Simulation summary

- Zn3S2Te (space group P3m1), -2% biaxial strain in the (0001) plane: DFT-LDA cell length a 3.840 angstrom, unit-cell edge length c 9.746 angstrom, volumetric mass density 5.175 g/cm^3, average nearest-neighbor distance ⟨d_NN⟩ 2.329 angstrom, shortest Te nearest-neighbour distance 2.499 angstrom, maximum first-shell Te–neighbour separation r_max 2.586 angstrom
- Cu2Se (space group Pn-3m), at 3 GPa: DFT (PBEsol) cell length a 5.072 angstrom, volumetric mass density 5.244 g/cm^3, average nearest-neighbor distance ⟨d_NN⟩ 2.196 angstrom, shortest Se nearest-neighbour distance 2.196 angstrom, maximum first-shell Se–neighbour separation r_max 2.196 angstrom, ΔV/V -4.361 %; vs expt.: Cu2Se (cubic, Fm-3m) at ambient pressure: density = 6.749 g/cm³ (303 K)
- MoB2 (space group P6_3/mmc), (11-20)-plane biaxial strain: +1.5%: DFT (PBEsol) cell length a 2.931 angstrom, unit-cell edge length c 7.812 angstrom, volumetric mass density 6.797 g/cm^3, average nearest-neighbor distance ⟨d_NN⟩ 1.956 angstrom, shortest Mo nearest-neighbour distance 2.273 angstrom, maximum first-shell Mo–neighbour separation r_max 2.349 angstrom; vs expt.: unstrained MoB2 (phase not stated): density = 8 g/cm³
- PbFeCrO5 (space group C2/m): PBE+U cell length a 14.14 angstrom, length of lattice vector b 5.610 angstrom, unit-cell edge length c 7.364 angstrom, angle between the a and c axes of the conventional cell 112.5 degrees